Simulation summary

Compound; Symmetry; Case; Functional; Result
RbLiTeCl6; P312; neutral Cl-site vacancy (V_Cl), supercell of 27 atoms; r2SCAN meta-GGA; "net spin moment of the cell 1 μB; largest spin moment on one atom 0.377 μB"
V3PtS7Te; R3m; -; LAK; "density of states within about 0.4 eV of the Fermi level 0.425 states/eV per atom; spin polarisation near the Fermi level 53.35 %; largest spin moment on one atom 1.318 μB"
ScCuSe2; P3m1; -; MACE-MPA-0 (machine-learned potential); volume 21.4 Å³ per atom
La4PtPd3; Pmm2; -; SOGGA; density of states within about 0.4 eV of the Fermi level 0.740 states/eV per atom
Si4CGe3 (100); I-42m; 13.1 Å thick film; HSE06 hybrid DFT; ionization potential 5.05 eV
La4Ni3Sb8; Fmm2; Ga-for-Sb substitution (Ga_Sb) (site 3 of 3), substitution level 1/16; HSEsol; density of states within about 0.4 eV of the Fermi level 0.361 states/eV per atom
Co4NiCu (11-20); P3m1; 7.4 Å thick film; EAM (force field); surface energy 2.13 J/m²
Bi2STeI2; Pm; sheet, thickness of 3 layers; TASK; calculated smallest direct gap 1.735 eV